rev-vdW-DF2 run on Ir(100) slab with an OH adsorbate layer, simulation cell of 1.19 nm² in the surface plane finished: surface work function at 11.8 adsorbates/nm² = 5.30 eV, mean net charge per adsorbate from Bader analysis, coverage 11.8 per nm² = -0.39 e, surface work function at 13.4 adsorbates/nm² = 5.18 eV, mean net charge per adsorbate from Bader analysis, coverage 13.4 per nm² = -0.39 e, surface work function at 14.3 adsorbates/nm² = 5.24 eV, mean net charge per adsorbate from Bader analysis, coverage 14.3 per nm² = -0.39 e